Simulation summary

1. zircon-type ZrSiO₄, pair made of Zr-site La and O-site F, charge +1, spin 1/2, about C1 symmetry, nucleus: La with 7 O at 2.25 to 2.46 Å and 1 F at 2.41 Å, part of the defect, 4.87 Å from the atom with the most spin: HSE06 (remark: the defect's images may have set the spin's place; the isotropic part lacks core polarization) smallest-magnitude principal value of the HFC tensor A(¹³⁹La) 3.71 MHz, lanthanum-139 principal hyperfine constant A_2 (second largest in magnitude) 3.80 MHz, lanthanum-139 principal hyperfine constant A_zz (largest in magnitude) 24.6 MHz
2. OH-terminated α-cristobalite SiO₂(101) with 4.9 single Si-OH groups per nm², band of the antisymmetric C-H stretch of CH3 bonded to C (2 modes per cell) at the reacting site before the step O-Ru(EtCp)* + N2H4 → O-Ru(NHNH2)* + EtCpH (earlier: Ru(EtCp)(dmpd) binds at O-H and loses dmpd as Hdmpd; dmpd = 2,4-dimethylpentadienyl), lateral cell size 1.6 nm²: rev-vdW-DF2 (remark: such values missed their lab check in r2SCAN+rVV10) harmonic vibrational frequency (intensity-weighted average) 3015 cm^-1